First-principles data

We ran SevenNet-l3i5 (machine-learned potential) on TaNb5As2P4 (Imm2) and found that its E_f is -0.87 eV atom⁻¹.